DFT results

Compound & Case & Method & Remark & Result \\
\hline
a 2-atom Ru cluster on Si(100)-(2×1), with one NH2 and one H on each dimer, and every NH2 on the same side of the row & lowest form found, including any reaction with the surface & DFT-PBEsol & the same calculation in r2SCAN+rVV10 missed its lab check; an atom lies within the surface; it reacts with the surface, and a lower structure may well be missing & E_f/atom, referenced to the bulk metal 1.41 eV; energy released per atom on forming the adsorbed cluster from free gas-phase atoms (positive if exothermic) 6.36 eV \\
Pt4 cluster adsorbed on the clean (-111) surface of monoclinic HfO2 & lowest-energy structure found, unreacted with the surface & rev-vdW-DF2 & the same calculation in r2SCAN+rVV10 missed its lab check & E_f/atom, referenced to the bulk metal 1.62 eV; binding energy relative to separate adsorbed clusters of 2 and 2 atoms (positive if bound) 2.70 eV \\
4-atom iridium nucleus on α-cristobalite SiO2(101) bearing 4.9 single (non-geminal) silanols per nm² & lowest-energy structure found, unreacted with the surface & rev-vdW-DF2 & the same calculation in r2SCAN+rVV10 missed its lab check; rests on an intact structure that is metastable against reacting with the surface & E_f/atom, referenced to the bulk metal 3.51 eV; energy released per atom on forming the adsorbed cluster from free gas-phase atoms (positive if exothermic) 4.20 eV; binding energy relative to separate adsorbed clusters of 2 and 2 atoms (positive if bound) 4.46 eV \\
6-atom Ir cluster on the TiN(111) surface terminated with a monolayer of O substituting for the next N layer & lowest-energy structure found, unreacted with the surface & RPBE & the same calculation in r2SCAN+rVV10 missed its lab check; an idealized termination & E_f/atom, referenced to the bulk metal 2.54 eV; energy released per atom on forming the adsorbed cluster from free gas-phase atoms (positive if exothermic) 3.99 eV \\